Simulation summary

At the DFT (r2SCAN) level, Pr2MgGe2 (P4/mbm) shows an interband ε2 (0.5 eV) of 14, an interband ε2 (0.75 eV) of 17, an interband ε2 (1 eV) of 14, an interband ε2 (1.25 eV) of 15, an interband ε2 (1.5 eV) of 17 and an interband ε2 (2 eV) of 19. At the DFT (r2SCAN) level, intermetallic Ca₂In₃Sn₄ (C2/m, no. 12) shows an interband ε2 (3 eV) of 10 and an interband ε2 (5 eV) of 3.9. At the DFT (r2SCAN) level, intermetallic Nb₄Rh₅Ga (Pmmm, no. 47) shows an interband ε2 (0.5 eV) of 86, an interband ε2 (0.75 eV) of 63, an interband ε2 (1 eV) of 38, an interband ε2 (1.25 eV) of 28, an interband ε2 (1.5 eV) of 29 and an interband ε2 (2 eV) of 30. According to DFT (r2SCAN), Ni8AlP2 (Immm) has an interband ε2 (3 eV) of 9.6 and an interband ε2 (5 eV) of 6.9.